{"formula": "Hf2S", "sg": "P63/mmc", "case": "Sr_Hf center, 1-in-16 replacement", "xc": "PBEsol", "DOS near EF (about ±0.4 eV) [states/eV per atom]": 0.454}
{"formula": "B2InO6Sr", "sg": "R-3", "xc": "HSE06", "DOS near EF (about ±0.4 eV) [states/eV per atom]": 0.358}
{"formula": "TiSe", "sg": "P-6m2", "case": "S substituting for Se, 1 in 18", "xc": "GFN1-xTB (tight binding)", "DOS near EF (about ±0.4 eV) [states/eV per atom]": 3.140}
{"formula": "LaMg9Y2", "sg": "R-3m", "case": "Ba_La center, 1-in-4 replacement", "xc": "PBEsol", "DOS near EF (about ±0.4 eV) [states/eV per atom]": 0.895}
{"formula": "ordered NbW0.5Mo0.5Se4", "sg": "P3m1", "case": "neutral V_Nb center (site 2 of 2), 36 atoms per supercell", "xc": "r²SCAN+rVV10", "DOS near EF (about ±0.4 eV) [states/eV per atom]": 0.354}
{"formula": "InPdTi6", "sg": "Pm-3", "case": "Co_Pd center, 1-in-4 replacement", "xc": "r²SCAN-L", "DOS near EF (about ±0.4 eV) [states/eV per atom]": 1.311}
{"formula": "ZrFeNi4", "sg": "F-43m", "case": "Cu substituting for Ni, 1 in 16", "xc": "HSE06", "DOS near EF (about ±0.4 eV) [states/eV per atom]": 0.484, "spin polarization near the Fermi level [%]": -25.21, "total spin magnetic moment of the cell [Bohr magnetons]": 18.05, "largest atomic spin magnetic moment [Bohr magnetons]": 3.369}
{"formula": "NiTa4V", "sg": "Amm2", "xc": "r²SCAN-L", "DOS near EF (about ±0.4 eV) [states/eV per atom]": 1.107}
{"formula": "YScAgIn", "sg": "F-43m", "case": "neutral Y-on-In antisite, 32-atom cell", "xc": "HSEsol", "DOS near EF (about ±0.4 eV) [states/eV per atom]": 0.634}
{"formula": "ordered Hf0.5Ti0.5Mn2", "sg": "F-43m", "case": "neutral Mn_Hf center, 24 atoms per supercell", "xc": "MS-B86bl", "remark": "doubtful", "DOS near EF (about ±0.4 eV) [states/eV per atom]": 0.859, "spin polarization near the Fermi level [%]": 29.48, "total spin magnetic moment of the cell [Bohr magnetons]": 18.31, "largest atomic spin magnetic moment [Bohr magnetons]": 3.543}
{"formula": "GaSi3W2", "sg": "P4mm", "xc": "v2-sregTM", "DOS near EF (about ±0.4 eV) [states/eV per atom]": 0.315}
{"formula": "Fe4Sn6Y", "sg": "I-42m", "xc": "r2SCAN", "DOS near EF (about ±0.4 eV) [states/eV per atom]": 0.509, "spin polarization near the Fermi level [%]": -14.20, "largest atomic spin magnetic moment [Bohr magnetons]": 2.566}
{"formula": "Ta2Nb2CN3", "sg": "P-3m1", "xc": "r2SCAN", "DOS near EF (about ±0.4 eV) [states/eV per atom]": 0.359}
{"formula": "La2Zn2In", "sg": "P4/mbm", "case": "neutral In vacancy, 30-atom cell", "xc": "PBEsol", "DOS near EF (about ±0.4 eV) [states/eV per atom]": 0.836}
{"formula": "Hf5Ir3", "sg": "P63/mcm", "case": "Au substituting for Ir, 16.7% Au", "xc": "HISS", "DOS near EF (about ±0.4 eV) [states/eV per atom]": 0.582}
{"formula": "BiLa3Sn4", "sg": "I4/mcm", "xc": "r2SCAN", "DOS near EF (about ±0.4 eV) [states/eV per atom]": 0.532}
{"formula": "AuCa2Pt", "sg": "Amm2", "case": "Zr_Ca center (next to 4 Au and 3 Pt), 1-in-12 replacement", "xc": "r²SCAN-L", "DOS near EF (about ±0.4 eV) [states/eV per atom]": 0.459}
{"formula": "Au3Zn8", "sg": "C2/m", "xc": "BLYP", "DOS near EF (about ±0.4 eV) [states/eV per atom]": 0.236}
{"formula": "ordered Mg2.5Cd0.5Y4Ag", "sg": "I4/mmm", "xc": "r2SCAN", "DOS near EF (about ±0.4 eV) [states/eV per atom]": 0.862, "formation energy referenced to the P4/mmm phases of Mg3Y4Ag and Cd3Y4Ag [meV/atom]": 1.938}
{"formula": "Ag7Sn3", "sg": "C2/m", "xc": "HSE06", "DOS near EF (about ±0.4 eV) [states/eV per atom]": 0.274}
{"formula": "NbRh", "sg": "P4/mmm", "case": "Re_Nb center, 1-in-16 replacement", "xc": "EV93", "DOS near EF (about ±0.4 eV) [states/eV per atom]": 0.808}
{"formula": "Al3Hf2Ni", "sg": "P63/mmc", "xc": "r²SCAN+rVV10", "DOS near EF (about ±0.4 eV) [states/eV per atom]": 0.767}
{"formula": "NiAs-type AlP", "case": "Pd_Al center, 1-in-24 replacement", "xc": "HISS", "DOS near EF (about ±0.4 eV) [states/eV per atom]": 0.079}
{"formula": "AlGa2Hf2", "sg": "P4/mbm", "case": "Sc_Hf center, 1-in-16 replacement", "xc": "HSE06", "DOS near EF (about ±0.4 eV) [states/eV per atom]": 0.315}